Calculated properties

Compound & Space group & Case & Theory & Result \\
\hline
ScAuAg intermetallic & No. 123 & (110) surface plane, 9.9 Å film & r²SCAN & specific surface energy 1.20 J/m^2 \\
iron bismuth fluoride FeBi$_2$F$_8$ & No. 12 & (010) surface plane, 7.3 Å film & HISS & net magnetic moment μ 0.36 μ_B/atom \\
Rh$_3$Zn intermetallic & No. 139 & neutral oxygen interstitial, 32-atom cell & PBEsol & density of states within about 0.4 eV of the Fermi energy 0.897 states/eV per atom \\
BaAu$_3$Ga$_2$ intermetallic & No. 191 & neutral barium vacancy, 36-atom cell & PBEsol & density of states within about 0.4 eV of the Fermi energy 0.416 states/eV per atom \\
hafnium oxide HfO$_2$ & No. 137 & iridium dopant on a hafnium site, 1 in 8 & optB88-vdW & net μ$_{spin}$ per cell 1 μB; largest local magnetic moment (spin contribution) 0.660 μB \\
Ca2ZrO4 & Pbam & (010) surface, 19.6 Å film & HSEsol & theoretical band gap 4.73 eV \\
Y$_2$Au$_4$ZnGa$_3$ intermetallic & No. 21 & - & PBEsol & density of states within about 0.4 eV of the Fermi energy 0.474 states/eV per atom \\
Br$_2$Cl$_2$Re & No. 71 & neutral native bromine interstitial, 30-atom cell & MGGAC & net μ$_{spin}$ per cell 1 μB; largest local magnetic moment (spin contribution) 1.539 μB \\